r2SCAN+rVV10//rev-vdW-DF2 run on the reaction chain-C6* → 2 CCC* on Mo(110), chain-C6: a chain of bare carbon atoms (remark: the same calculation in rev-vdW-DF2 missed its lab check) finished: activation energy (E_a) relative to the adsorbed reactant state = 1.45 eV
r2SCAN+rVV10//rev-vdW-DF2 run on splitting of adsorbed SiHN(C(CH3)(NCH3))(CH3) into surface-bound SiH and N,N'-dimethylacetamidinate fragments on the (111) face of rhodium, Me-amd: N,N'-dimethylacetamidinate (remark: the same calculation in rev-vdW-DF2 missed its lab check; the slab's lower magnetic state isn't used) finished: activation energy (E_a) relative to the adsorbed reactant state = 0.27 eV
r2SCAN+rVV10//rev-vdW-DF2 run on surface reaction RuO(ads) → Ru(ads) + O(ads) on Ru(0001) (remark: the same calculation in rev-vdW-DF2 missed its lab check) finished: activation energy (E_a) relative to the adsorbed reactant state = 0.27 eV
r2SCAN+rVV10//rev-vdW-DF2 run on the reaction OSiO* → SiO* + O* on Ir(111) (remark: the same calculation in rev-vdW-DF2 missed its lab check) finished: activation energy (E_a) relative to the adsorbed reactant state = 1.14 eV